{"compound": "tetragonal K5NpO8", "space_group": "I-4", "method": "r2SCAN meta-GGA", "electron DOS effective mass [m_0]": 32, "effective density of states at the conduction band edge at 300 K [cm^-3]": 4.5e+21, "energy separation to the next conduction band [eV]": 0.63, "hole effective mass m_p* [m_0]": 22, "hole density-of-states effective mass [m_0]": 21, "hole effective density of states (Nv) at 300 K [cm^-3]": 2.4e+21}
{"compound": "monoclinic C3H5CdCl3N2", "space_group": "C2/c", "method": "r2SCAN+rVV10", "electron DOS effective mass [m_0]": 4.5, "effective density of states at the conduction band edge at 300 K [cm^-3]": 2.4e+20, "energy separation to the next conduction band [eV]": 0.00, "hole effective mass m_p* [m_0]": 2.3, "hole density-of-states effective mass [m_0]": 5.3, "hole effective density of states (Nv) at 300 K [cm^-3]": 3.1e+20}
{"compound": "tetragonal BaMnNd2S5", "space_group": "I4/mcm", "method": "r2SCAN meta-GGA", "electron DOS effective mass [m_0]": 0.56, "effective density of states at the conduction band edge at 300 K [cm^-3]": 1.1e+19, "E(next same-spin CB) − E(lowest CB) [eV]": 0.40, "hole effective mass m_p* [m_0]": 2.5, "hole density-of-states effective mass [m_0]": 6.2, "hole effective density of states (Nv) at 300 K [cm^-3]": 3.9e+20}
{"compound": "triclinic BiMnO5V", "space_group": "P-1", "method": "r2SCAN+U", "electron DOS effective mass [m_0]": 5.8, "effective density of states at the conduction band edge at 300 K [cm^-3]": 3.5e+20, "E(next same-spin CB) − E(lowest CB) [eV]": 0.00, "hole effective mass m_p* [m_0]": 4.1, "hole density-of-states effective mass [m_0]": 5.0, "hole effective density of states (Nv) at 300 K [cm^-3]": 2.8e+20}
{"compound": "triclinic C20H28N2O10", "space_group": "P-1", "method": "r2SCAN+rVV10", "electron DOS effective mass [m_0]": 8.0, "effective density of states at the conduction band edge at 300 K [cm^-3]": 5.7e+20, "energy separation to the next conduction band [eV]": 0.02, "hole effective mass m_p* [m_0]": 14, "hole density-of-states effective mass [m_0]": 8.8, "hole effective density of states (Nv) at 300 K [cm^-3]": 6.6e+20}
{"compound": "cubic FeH8Na6", "space_group": "Fm-3m", "method": "r2SCAN meta-GGA", "electron DOS effective mass [m_0]": 1.6, "effective density of states at the conduction band edge at 300 K [cm^-3]": 5.2e+19, "energy separation to the next conduction band [eV]": 2.06, "hole effective mass m_p* [m_0]": 20, "hole density-of-states effective mass [m_0]": 32, "hole effective density of states (Nv) at 300 K [cm^-3]": 4.6e+21}
{"compound": "Ag2TeS3", "space_group": "Cmc21", "method": "r2SCAN+rVV10", "electron DOS effective mass [m_0]": 2.3, "effective density of states at the conduction band edge at 300 K [cm^-3]": 9e+19, "energy separation to the next conduction band [eV]": 0.00, "hole effective mass m_p* [m_0]": 1.5, "hole density-of-states effective mass [m_0]": 2.4, "hole effective density of states (Nv) at 300 K [cm^-3]": 9.3e+19}
{"compound": "HgBrF5", "space_group": "C2/c", "method": "r2SCAN+rVV10", "electron DOS effective mass [m_0]": 1.9, "effective density of states at the conduction band edge at 300 K [cm^-3]": 6.3e+19, "energy separation to the next conduction band [eV]": 1.28, "hole effective mass m_p* [m_0]": 2.1, "hole density-of-states effective mass [m_0]": 2.0, "hole effective density of states (Nv) at 300 K [cm^-3]": 7e+19}
{"compound": "cubic Cl6Cs2KRu", "space_group": "Fm-3m", "method": "r2SCAN+rVV10", "electron DOS effective mass [m_0]": 3.4, "effective density of states at the conduction band edge at 300 K [cm^-3]": 1.6e+20, "E(next same-spin CB) − E(lowest CB) [eV]": 1.59, "energy separation to the opposite-spin conduction band minimum [eV]": 1.20, "hole effective mass m_p* [m_0]": 6.1, "hole density-of-states effective mass [m_0]": 5.7}
{"compound": "rhombohedral In6IrO12", "space_group": "R-3", "method": "r2SCAN meta-GGA", "electron DOS effective mass [m_0]": 8.2, "effective density of states at the conduction band edge at 300 K [cm^-3]": 5.9e+20, "E(next same-spin CB) − E(lowest CB) [eV]": 0.00, "hole effective mass m_p* [m_0]": 5.4, "hole density-of-states effective mass [m_0]": 4.9, "hole effective density of states (Nv) at 300 K [cm^-3]": 2.7e+20}
{"compound": "monoclinic C12H12N2O4", "space_group": "Cc", "method": "r2SCAN+rVV10", "electron DOS effective mass [m_0]": 17, "effective density of states at the conduction band edge at 300 K [cm^-3]": 1.7e+21, "energy separation to the next conduction band [eV]": 0.00, "hole effective mass m_p* [m_0]": 15, "hole density-of-states effective mass [m_0]": 8.8, "hole effective density of states (Nv) at 300 K [cm^-3]": 6.6e+20}
{"compound": "rhombohedral As2Cs4Ni", "space_group": "R-3m", "method": "r2SCAN+rVV10", "electron DOS effective mass [m_0]": 3.1, "effective density of states at the conduction band edge at 300 K [cm^-3]": 1.4e+20, "E(next same-spin CB) − E(lowest CB) [eV]": 0.05, "hole effective mass m_p* [m_0]": 3.8, "hole density-of-states effective mass [m_0]": 3.2, "hole effective density of states (Nv) at 300 K [cm^-3]": 1.5e+20}